DFT results

crystal  system  method  remark  result
gas-phase reaction TeF2 + H2O → TeF(OH) + HF  -  ωB97M-V//PBE0-D3(BJ)  not checked against measurements  heat of reaction at 298 K (ΔH, negative if exothermic) 6.3 kJ/mol; ΔrG (298 K, 1 bar) 6 kJ/mol; ΔrG (500 K, 1 bar) 6 kJ/mol; ΔrG (700 K, 1 bar) 5 kJ/mol
gas-phase reaction Al(C2H5)2(dmap) → Al(dmap) + CH3CH2CH2CH3  dmap: 1-dimethylamino-2-propoxide  r²SCAN+rVV10//PBE0-D3(BJ)  not checked against measurements  ΔH_rxn at 298 K 145.3 kJ/mol
the gas-phase reaction AsH2(OEt) → AsH + EtOH  -  CCSD(T)//PBE0-D3(BJ)  not checked against measurements  heat of reaction at 298 K (ΔH, negative if exothermic) 131.0 kJ/mol
gas-phase reaction InH2(OEt) → InH + EtOH  -  ωB97M-V//PBE0-D3(BJ) in PySCF  not checked against measurements  heat of reaction at 298 K (ΔH, negative if exothermic) 39.3 kJ/mol
the gas-phase reaction V(NtBu)(NMe2)3 → V(NtBu)H(NMe2)2 + MeN=CH2  -  r²SCAN-D4//PBE0-D3(BJ)  not checked against measurements  heat of reaction at 298 K (ΔH, negative if exothermic) 186.7 kJ/mol
gas-phase reaction cyclo[C(O)CH2CHCHCHCHCHCH] → cyclo[C(O)CH2CHCHCHCHCCH] + H  -  RPBE//PBE0-D3(BJ)  not checked against measurements; a species has a lower, rearranged form  ΔH_rxn at 298 K 372.8 kJ/mol
the gas-phase reaction SiI3OCH(CH2N(CH3)2)(CH3) → SiI3OC(CH2)(CH3) + HN(CH3)2  -  r²SCAN+rVV10//PBE0-D3(BJ)  not checked against measurements  ΔH_rxn at 298 K 78.1 kJ/mol
gas-phase reaction CH3OH → CH2OH + H  -  optB88-vdW//PBE0-D3(BJ)  not checked against measurements  ΔH_rxn at 298 K 390.5 kJ/mol
gas-phase reaction GaCl2(OMe) → GaHCl2 + HCHO  -  CCSD(T)//PBE0-D3(BJ)  not checked against measurements  heat of reaction at 298 K (ΔH, negative if exothermic) 127.0 kJ/mol
gas-phase reaction Si(OCH3)3(CH2CH2CH3) + Si(O)(OSiH3)3 → Si(OCH2)(OCH3)2(CH2CH2CH3) + Si(OH)(OSiH3)3  second reactant: a molecular model of a non-bridging oxygen, which is an Si-O radical; surface modeled: silica  ωB97M-V//ωB97X-D3(BJ)  not checked against measurements  heat of reaction ΔH at 298 K -107.9 kJ/mol; Gibbs free energy change for the reaction at 100 °C and 1 bar -106.5 kJ/mol; Gibbs free energy change for the reaction at 200 °C and 1 bar -107.2 kJ/mol; Gibbs free energy change for the reaction at 300 °C and 1 bar -108.2 kJ/mol; Gibbs free energy change for the reaction at 400 °C and 1 bar -109.5 kJ/mol
gas-phase reaction MoOCl4 + Si(OCH3)(OSiH3)3 → MoO(CH3O)Cl3 + SiCl(OSiH3)3  second reactant: a molecular model of a methoxy group; surface modeled: silica  r²SCAN-D4//ωB97X-D3(BJ)  not checked against measurements  heat of reaction ΔH at 298 K -21.1 kJ/mol
bimolecular gas-phase abstraction step CH3 + WF6 → CH3F + WF5  -  PW6B95-D3(BJ)//ωB97X-D3(BJ)  the same calculation in ωB97M-V missed its lab check on transition metals' reaction enthalpies; strong spin-orbit coupling is left out  heat of reaction ΔH at 298 K 27.5 kJ/mol
gas-phase reaction ZrEt4 → ZrHEt3 + C2H4  -  r²SCAN-D4//PBE0-D3(BJ)  not checked against measurements  heat of reaction at 298 K (ΔH, negative if exothermic) 122.5 kJ/mol
the gas-phase reaction Al(CH2CHCH2)Cl2 → Al(CH2CHCH)Cl + HCl  -  CCSD(T)//PBE0-D3(BJ)  not checked against measurements  ΔH_rxn at 298 K 237.9 kJ/mol
gas-phase reaction Al(CH3CH(CH2)CH3)3 → Al(CH3CH(CH2)CH3) + CH3CH(CH3)CH2CH2CH(CH3)CH3  -  r²SCAN-D4//PBE0-D3(BJ)  not checked against measurements  ΔH_rxn at 298 K 157.4 kJ/mol
the gas-phase reaction NbF5 + H2O → NbF4(OH) + HF  -  r²SCAN-D4//PBE0-D3(BJ)  not checked against measurements  heat of reaction at 298 K (ΔH, negative if exothermic) 29.6 kJ/mol
the gas-phase reaction Bi(vinyl)3 → BiH(vinyl)2 + C2H2  -  r²SCAN-D4//PBE0-D3(BJ)  not checked against measurements  heat of reaction at 298 K (ΔH, negative if exothermic) 163.1 kJ/mol
gas-phase ligand exchange MoH2Cp2 + Al(CH3)2Cl → MoHCp2Cl + AlH(CH3)2  -  PW6B95-D3(BJ)//ωB97X-D3(BJ)  not checked against measurements  heat of reaction ΔH at 298 K 107.0 kJ/mol
the gas-phase reaction Sn(NEt2)4 + H2S → Sn(NEt2)3(SH) + HNEt2  -  ωB97M-V//PBE0-D3(BJ)  not checked against measurements  heat of reaction at 298 K (ΔH, negative if exothermic) -61.7 kJ/mol; ΔrG (298 K, 1 bar) -79 kJ/mol; ΔrG (500 K, 1 bar) -89 kJ/mol; ΔrG (700 K, 1 bar) -100 kJ/mol
vapor-phase conversion of NbF5 to Nb(CH3N(CH3)NH)F4 by protonolysis with (CH3)2NNH2 (byproduct HF)  -  PW6B95-D3(BJ)//ωB97X-D3(BJ)  the same calculation in ωB97M-V missed its lab check on transition metals' reaction enthalpies  heat of reaction ΔH at 298 K 6.1 kJ/mol
gas-phase reaction SiH2(CH3)2 → C2H6 + SiH2  -  r²SCAN+rVV10//PBE0-D3(BJ)  not checked against measurements  ΔH_rxn at 298 K 295.0 kJ/mol
gas-phase reaction Al(CH3)2Cp → Al(CH2)Cp + CH4  -  RPBE//PBE0-D3(BJ)  not checked against measurements  ΔH_rxn at 298 K 190.4 kJ/mol
gas-phase reaction CoF2 + NH3 → CoF(NH2) + HF  -  r²SCAN-D4//PBE0-D3(BJ)  not checked against measurements; the program warned about an electronic state  heat of reaction at 298 K (ΔH, negative if exothermic) 53.0 kJ/mol
homogeneous gas reaction in which MoBr4 and AlCl3 swap ligands to yield MoBr3Cl and AlBrCl2  -  CCSD(T)//ωB97X-D3(BJ)  not checked against measurements  heat of reaction ΔH at 298 K 11.4 kJ/mol
gas-phase reaction Al(MeCp)Cl2 → AlHCl2 + cyclo[C(CH2)CHCHCHCH]  -  optB88-vdW//PBE0-D3(BJ)  not checked against measurements  ΔH_rxn at 298 K 173.3 kJ/mol
the gas-phase reaction Al(C2H5)Br2 → Al(CH2)Br2 + CH3  -  r²SCAN-D4//PBE0-D3(BJ)  not checked against measurements  ΔH_rxn at 298 K 316.2 kJ/mol
gas-phase reaction Ta(NEt2)5 + NH3 → Ta(NH2)(NEt2)4 + HNEt2  -  ωB97M-V//PBE0-D3(BJ)  not checked against measurements  heat of reaction at 298 K (ΔH, negative if exothermic) -6.3 kJ/mol; ΔrG (298 K, 1 bar) -24 kJ/mol; ΔrG (500 K, 1 bar) -35 kJ/mol; ΔrG (700 K, 1 bar) -47 kJ/mol
gas-phase reaction In(OtBu)3 + H2O → In(OH)(OtBu)2 + tBuOH  -  r²SCAN-D4//PBE0-D3(BJ)  not checked against measurements  heat of reaction at 298 K (ΔH, negative if exothermic) 8.3 kJ/mol
the gas-phase reaction Cd(OEt)2 → CdH(OEt) + MeCHO  -  r²SCAN-D4//PBE0-D3(BJ)  not checked against measurements  heat of reaction at 298 K (ΔH, negative if exothermic) 53.3 kJ/mol
homogeneous gas reaction in which GaF3 and SiH2Cl2 swap ligands to yield GaClF2 and SiH2ClF  -  PBE0-D3(BJ)//ωB97X-D3(BJ)  not checked against measurements  heat of reaction ΔH at 298 K -75.6 kJ/mol
the gas-phase reaction Ge2H6 → GeH2 + GeH4  -  PBE0-D3(BJ)  not checked against measurements  heat of reaction at 298 K (ΔH, negative if exothermic) 189.2 kJ/mol; ΔS of reaction at T = 298 K and p = 1 bar 139 J/(mol K)
gas-phase reaction ZrCl3(OtBu) → ZrCl3(OH) + Me2C=CH2  -  r²SCAN-D4//PBE0-D3(BJ)  not checked against measurements  heat of reaction at 298 K (ΔH, negative if exothermic) 87.4 kJ/mol